amorphous InGaZnO4, Zn atom (neighbours O at 1.98, 2.12, 2.14 and 2.20 Å; H at 1.64 Å; nearest metal Zn at 2.69 Å; 1.64 Å from the defect) at an O vacancy holding one H (charge -1; as H on metal; the missing O was bonded to 1 In, 1 Ga and 2 Zn; nearest metals Zn at 1.9 Å, Zn at 2.1 Å, In at 2.7 Å, Ga at 2.7 Å and Zn at 3.1 Å) / HSE06 on r2SCAN geometries (remark: such values missed their lab check; a learned potential made the glass; metals trap two of the electrons, and in HSE06 such forms are almost never as stable as charge +1) / ⁶⁷Zn quadrupolar coupling constant C_Q 25.9 MHz / EFG asymmetry parameter η 0.25